| formula | case | theory | remark | C_Q(¹⁷O) [MHz] | EFG tensor asymmetry |
|---|---|---|---|---|---|
| low-density a-InGaZnO4 model with ρ = 5.53 g·cm⁻³ | O atom (bonded to 2 Ga and 1 Zn; 3.68 Å from the defect) at an O vacancy holding two H (charge +2; as one H on metal and a hydroxyl; the missing O was bonded to 2 In and 1 Zn; nearest metals In at 2.1 Å, In at 2.1 Å, Zn at 2.6 Å, Zn at 3.6 Å and Zn at 3.6 Å) | r2SCAN | such values missed their lab check; a learned potential made the glass | 4.82 | 0.76 |